DFT results

At the RPBE+D3 level, Mg2O3Zn (C2/m) shows a theoretical E_g of 3.0 eV.